{"formula": "monoclinic Cd₂PbCs₂Se₄", "sg": "#12", "xc": "r²SCAN+rVV10", "Cd–Se nearest-neighbor distance [angstrom]": 2.58, "Pb–Se nearest-neighbor distance [angstrom]": 3.09, "Cs–Se nearest-neighbor distance [angstrom]": 3.65}
{"formula": "orthorhombic Pt₂MgSc₃", "sg": "#26", "xc": "r2SCAN", "Sc–Pt nearest-neighbor distance [angstrom]": 2.67, "Mg–Pt nearest-neighbor distance [angstrom]": 2.82}
{"formula": "tetragonal ordered W₂.₅Mo₀.₅Al", "sg": "#115", "xc": "r2SCAN", "W–Mo nearest-neighbor distance [angstrom]": 2.47, "minimum W–W interatomic distance [angstrom]": 2.49, "W–Al nearest-neighbor distance [angstrom]": 2.77}
{"formula": "Co3Mn3Sn2O16", "sg": "Cm", "xc": "r²SCAN+U", "Co–O nearest-neighbor distance [angstrom]": 1.85, "Mn–O nearest-neighbor distance [angstrom]": 1.89, "Sn–O nearest-neighbor distance [angstrom]": 2.00}
{"formula": "tetragonal AlRu₄Ta₃", "sg": "#123", "xc": "r2SCAN", "Ru–Al nearest-neighbor distance [angstrom]": 2.65, "Ta–Ru nearest-neighbor distance [angstrom]": 2.67}
{"formula": "monoclinic AuPt₂Pd₄", "sg": "#12", "xc": "r2SCAN", "minimum Pd–Pd interatomic distance [angstrom]": 2.76, "Pd–Pt nearest-neighbor distance [angstrom]": 2.76, "minimum Pt–Pt interatomic distance [angstrom]": 2.76, "Pd–Au nearest-neighbor distance [angstrom]": 2.78}
{"formula": "HgInUBr6", "sg": "P-31c", "xc": "r²SCAN+U", "U–Br nearest-neighbor distance [angstrom]": 2.71, "In–Br nearest-neighbor distance [angstrom]": 3.24, "Hg–Br nearest-neighbor distance [angstrom]": 3.55}
{"formula": "triclinic WTbO₄Br", "sg": "#2", "xc": "r2SCAN", "W–O nearest-neighbor distance [angstrom]": 1.76, "Tb–O nearest-neighbor distance [angstrom]": 2.27, "Tb–Br nearest-neighbor distance [angstrom]": 2.91}
{"formula": "orthorhombic PdCs₂Br₃Cl", "sg": "#38", "xc": "r²SCAN+rVV10", "Pd–Cl nearest-neighbor distance [angstrom]": 2.34, "Pd–Br nearest-neighbor distance [angstrom]": 2.44, "Cs–Cl nearest-neighbor distance [angstrom]": 3.49}
{"formula": "tetragonal Al₂AuTi", "sg": "#123", "xc": "r2SCAN", "Au–Al nearest-neighbor distance [angstrom]": 2.79, "Ti–Al nearest-neighbor distance [angstrom]": 2.79}
{"formula": "cubic Zn₇Cr", "sg": "#225", "xc": "r2SCAN", "Cr–Zn nearest-neighbor distance [angstrom]": 2.71, "minimum Zn–Zn interatomic distance [angstrom]": 2.71}
{"formula": "monoclinic HgPbK₂O₄", "sg": "#10", "xc": "r2SCAN", "Pb–O nearest-neighbor distance [angstrom]": 2.18, "Hg–O nearest-neighbor distance [angstrom]": 2.37, "K–O nearest-neighbor distance [angstrom]": 2.64}
{"formula": "rhombohedral AuMgSr₂", "sg": "#160", "xc": "r2SCAN", "Mg–Au nearest-neighbor distance [angstrom]": 2.68, "Sr–Au nearest-neighbor distance [angstrom]": 3.44, "Sr–Mg nearest-neighbor distance [angstrom]": 3.45}
{"formula": "tetragonal Ga₃CoLa", "sg": "#107", "xc": "r2SCAN", "Co–Ga nearest-neighbor distance [angstrom]": 2.41, "La–Ga nearest-neighbor distance [angstrom]": 3.19}
{"formula": "hexagonal Ir₆ZrSi₄", "sg": "#187", "xc": "r2SCAN", "Ir–Si nearest-neighbor distance [angstrom]": 2.35, "Zr–Ir nearest-neighbor distance [angstrom]": 3.01}
{"formula": "monoclinic GaCa₂SbO₆", "sg": "#14", "xc": "r2SCAN", "Sb–O nearest-neighbor distance [angstrom]": 1.98, "Ga–O nearest-neighbor distance [angstrom]": 1.99, "Ca–O nearest-neighbor distance [angstrom]": 2.33}